[rev-vdW-DF2] monoclinic Pt₂Se₈SnZr [C2/m]: volume per atom = 23.9 A^3/atom
[HSE06+D3] triclinic C₃H₃N₇S₃ [P-1], at 3 gigapascals: lattice parameter along the a axis = 5.004 Å, lattice parameter b = 8.805 Å, unit cell dimension c = 9.617 Å, theoretical density = 2.026 g/cm^3, nearest-neighbor distance averaged over all atoms = 1.290 Å, shortest H nearest-neighbour distance = 1.031 Å
[HSE] monoclinic HfO₆PtSr₂ [C2/m], at 10 gigapascals: computed lowest direct band-gap energy E_dir = 3.722 eV
[PET-MAD-S 1.6 (machine-learned potential)] monoclinic Lu₂OS₂ [P2₁/c]: volume per atom = 18.1 A^3/atom
[MACE-MPA-0 (machine-learned potential)] BaSr2MgAs2O [I4mm]: lowest optical phonon frequency at Γ (imaginary shown as negative) = -114.0 1/cm
[GGA-PBEsol] cubic Co₂InZr [Fm-3m]: theoretical density = 9.088 g/cm^3, nearest-neighbor distance averaged over all atoms = 2.679 Å, lattice parameter along the a axis = 6.186 Å, average distance from the In site to its 8 nearest neighbors = 2.679 Å
[SevenNet-l3i5 (machine-learned potential)] orthorhombic CoPtRu₅W₅ [Imm2]: incompressibility = 284 GPa
[rev-vdW-DF2] tetragonal Mg₃O₆Sn₂Zn [P4mm]: computed band gap = 1.45 eV
[PET-OMAD-S (machine-learned potential)] trigonal Ag₄Au₅Bi [P3m1] (remark: without LO-TO splitting): ω_max(Γ) = 168 1/cm
[SCAN] MnGa2Al6 [P-62m], P-62m order with 67% unlike pairs (remark: not the ground state; doubtful): density of states N(E) averaged over approximately EF ± 0.4 eV = 0.404 states/eV per atom
[HSE] trigonal CHfNTa [P3m1], lattice parameters set to HfMoCN values: density of states N(E) averaged over approximately EF ± 0.2 eV = 0.325 states/eV per atom
[LAK] rhombohedral AuIO₂Sr₂ [R-3m] (remark: doubtful: it includes the strain energy of another functional's geometry): ΔHf = -2.21 eV/atom
[r²SCAN] CdScPS [R3m]: volume per atom = 25.7 A^3/atom
[HSE] IrCo3Ni [Imm2]: magnetic moment per atom = 0.00 μ_B/atom
[HSE] Ca3PtPd8 [R-3m]: volume per atom = 18.4 A^3/atom
[PET-MAD-S 1.6 (machine-learned potential)] tetragonal ordered AlP₀.₅As₀.₅ [P4/mmm]: elastic modulus C44 = 54.15 GPa, polycrystalline Poisson's ratio ν (Hill average) = 0.242, longitudinal wave velocity of the polycrystalline aggregate = 6.730 km/s, speed of sound (shear waves, polycrystal) = 3.928 km/s, Debye temperature from elastic constants = 502.0 K